Simulation summary

trigonal Sn4HfS6Se4 in P3m1, +1.5% (0001) biaxial strain / r²SCAN+D3(BJ) / energy relative to the unstrained cell 5.009 meV/atom / mean in-plane stress, positive in tension 2.162 GPa
A15 PtTi3, -1% (111) biaxial strain / PET-OMAD-S (machine-learned potential) / energy relative to the unstrained cell 2.729 meV/atom / mean in-plane stress, positive in tension -2.864 GPa
tetragonal Cs2PoBrCl5 in I4mm, +3% (100) biaxial strain / GGA-PBEsol / energy relative to the unstrained cell 3.511 meV/atom / mean in-plane stress, positive in tension 0.528 GPa
rhombohedral Cd8S6SeTe in R3m, +1% strain applied along the [0001] axis / PET-OMAD-S (machine-learned potential) / energy relative to the unstrained cell 0.539 meV/atom / uniaxial stress, positive in tension 0.655 GPa
rhombohedral Al2In2P3As in R3m, -1% strain applied along the [0001] axis / PET-OMat-S+D3(BJ) (machine-learned potential) / energy relative to the unstrained cell 0.951 meV/atom / uniaxial stress, positive in tension -1.255 GPa
tetragonal Ga2SiSe in I-42d, +0.5% (100) biaxial strain / LDA / energy relative to the unstrained cell 0.299 meV/atom / mean in-plane stress, positive in tension 0.474 GPa
B1 lead telluride, +1.2% strain applied along the [111] axis / r²SCAN+rVV10 / energy relative to the unstrained cell 0.594 meV/atom / uniaxial stress, positive in tension 0.500 GPa
rhombohedral Sn2CdPb2S5 in R-3m, +1.5% (0001) biaxial strain / WC / energy relative to the unstrained cell 3.145 meV/atom / mean in-plane stress, positive in tension 1.332 GPa
rock-salt cadmium sulfide, -1% strain applied along the [111] axis / PBEsol+D3 / energy relative to the unstrained cell 0.577 meV/atom / uniaxial stress, positive in tension -0.922 GPa
Ga2AlB3N2P4 in Cm, +1.5% biaxial strain in the (001) plane / GGA-PBEsol / energy relative to the unstrained cell 4.954 meV/atom / mean in-plane stress, positive in tension 3.971 GPa
tetragonal dinickel boride (Ni2B) in I4/mcm, +2.4% strain applied along the [001] axis / PET-OMAD-S (machine-learned potential) / energy relative to the unstrained cell 3.919 meV/atom / uniaxial stress, positive in tension 6.092 GPa
monoclinic Zr2Te3SeCl4 in Cm, strained +3% in shear between [100] and [010] / GGA-PBEsol (remark: doubtful: it relaxed to a cell whose proportions differ from the given one's by over 8%) / energy relative to the unstrained cell 1.909 meV/atom / shear stress 0.729 GPa
monoclinic Ag2Ba2S2Se in C2/m, +3% equibiaxial strain in (001), other strain components zero / N12 / energy relative to the unstrained cell 13.04 meV/atom / mean in-plane stress, positive in tension 2.506 GPa
zinc-blende gallium nitride, +3% equibiaxial strain in (110), other strain components zero / Stillinger-Weber (force field) / energy relative to the unstrained cell 30.41 meV/atom / mean in-plane stress, positive in tension 13.47 GPa
chalcopyrite-type zinc silicon phosphide, +1.6% strain applied along the [100] axis / GGA-PBEsol / energy relative to the unstrained cell 1.498 meV/atom / uniaxial stress, positive in tension 1.670 GPa
RbKAuAs in P21/m, -1.5% biaxial strain in the (010) plane / MACE-MPA-0 (machine-learned potential) / energy relative to the unstrained cell 1.967 meV/atom / mean in-plane stress, positive in tension -0.666 GPa